A neutral vacant Cu site (next to 3 Al, 1 Co, 3 Cu and 4 Hf) in Hf2CoCu3Al2 (#156) (calculated in a cell of 32 atoms) was studied in HSE12s, where its density of states within about 0.4 eV of the Fermi energy equals 0.442 states/eV per atom.

Within MS-B86bl, Pd2SnP (Pnma) is found to have a density of states within about 0.4 eV of the Fermi energy of 0.284 states/eV per atom.

Within HSEsol, Sr2Cu3ZnSn4 (#115) is found to have a density of states within about 0.4 eV of the Fermi energy of 0.298 states/eV per atom.

IrCu (Fddd) was studied in r²SCAN+SOC, where its density of states within about 0.4 eV of the Fermi energy equals 0.833 states/eV per atom.

Within DFT (r2SCAN), Fe5CoPt2 (#139) is found to have a density of states within about 0.4 eV of the Fermi energy of 0.790 states/eV per atom, a near-EF spin polarization of -67.23 % and a largest local spin magnetic moment μ_spin of 2.980 μ_B.

W incorporated on the Cr sublattice in V3Cr2 (#139) (1/10 substitution) was studied in DFT (r2SCAN), where its density of states within about 0.4 eV of the Fermi energy equals 1.162 states/eV per atom.

Within hybrid DFT (HSE06), InCr4CoSe8 (#216) is found to have a density of states within about 0.4 eV of the Fermi energy of 0.224 states/eV per atom, a near-EF spin polarization of 87.74 % and a largest local spin magnetic moment μ_spin of 3.181 μ_B.

A neutral C self-interstitial in Nb2WCrC2 (#99) (calculated in a cell of 24 atoms) was studied in rVV10, where its density of states within about 0.4 eV of the Fermi energy equals 0.519 states/eV per atom.

Bi incorporated on the Hf sublattice (next to 6 Te) in Hf2ZrSeTe5 (#156) (1/8 substitution) was studied in HISS, where its density of states within about 0.4 eV of the Fermi energy equals 0.163 states/eV per atom.

Au substituting for Ag in Ag4Al (C2/m) (1 in 24) was studied in vdW-DF, where its density of states within about 0.4 eV of the Fermi energy equals 0.271 states/eV per atom.

Within TM, Y incorporated on the Sr sublattice (next to 10 Ca and 2 Sr) in ordered Sr0.375Ca0.625 (#65) (dopant: Y, 16.7%) is found to have a density of states within about 0.4 eV of the Fermi energy of 1.334 states/eV per atom.

Neutral Sn on the Ag site (site 1 of 6) in Ag15InSn4 (#123) (calculated in a cell of 40 atoms) was studied in DFT (r2SCAN), where its density of states within about 0.4 eV of the Fermi energy equals 0.300 states/eV per atom.